r2SCAN+SOC gives RuAl2 (space group I4/mmm) an E_f of -0.75 eV per atom.

hybrid DFT (HSE06) predicts that TiMnRhSi (space group F-43m) has an E_f of -0.62 eV per atom.

MACE-MPA-0 (machine-learned potential) gives Sc2Se (space group P4/nmm) an E_f of -1.05 eV per atom.

hybrid DFT (HSE06) predicts that Na2ThSnS4 (space group P2/m) has an E_f of -1.44 eV per atom.

hybrid DFT (HSE06) gives Sr2CdI6 (space group C2/m) (remark: doubtful: it includes the strain energy of another functional's geometry) an E_f of -1.56 eV per atom.

RPA@r2SCAN predicts that NaIrS2 (space group P-3m1) has an E_f of -0.89 eV per atom.

DFT (r2SCAN) predicts that ScHf4Ti (space group Amm2) has an E_f of 0.01 eV per atom.

DFT (PBEsol) gives ordered Cd0.25Zn0.75O (space group P-4m2) an E_f of -1.33 eV per atom.